Calculated properties

DFT-PBEsol predicts that the band of the bend of OH bonded to two Hf (the highest in wavenumber of 4 such; one mode per cell) at the reacting site before the step O-H* + HfCl4 → O-HfCl3* + HCl on a-HfO2 terminated by OH at an areal density of 6.7 nm⁻² (lateral cell size 1.2 nm²) (remark: such values missed their lab check in r2SCAN+rVV10; one small patch, and a learned potential made the glass) has a harmonic vibrational wavenumber ν̃ of 941 cm⁻¹.
DFT-PBEsol predicts that the band of the bend of CH bonded to two C and Hf (mixed with the Si-O stretch of OH bonded to Si; the 5th highest in wavenumber of 6 such; 5 modes per cell) at the reacting site after the step O-H* + HfCp2Cl2 → O-Hf(C5H5)2Cl* + HCl on α-cristobalite SiO2(101) with a single-silanol density of 4.9 nm⁻² (lateral cell size 1.6 nm²) (remark: such values missed their lab check in r2SCAN+rVV10; the product may have lower forms) has an intensity-weighted mean harmonic frequency of 905 cm⁻¹.